First-principles data

At the HSE06 level, MgK6Cl8 in #225 (temperature: 300) shows a lattice thermal conductivity in its best direction at 300 K by the Boltzmann equation in HSE06 of 0.96 W/(m K), a mean lattice thermal conductivity with one isotope of each element at 300 K by the Boltzmann equation in HSE06 of 0.96 W/(m K), a share of the heat-carrying phonons' scattering that is by four-phonon collisions at 300 K by the Boltzmann equation in HSE06 of 13.1 %, a free path beyond which half of the heat is carried at 300 K by the Boltzmann equation in HSE06 of 7.8 nm, a lattice thermal conductivity along a at 300 K by the Boltzmann equation in HSE06 of 0.96 W/(m K) and a lattice thermal conductivity along b at 300 K by the Boltzmann equation in HSE06 of 0.96 W/(m K).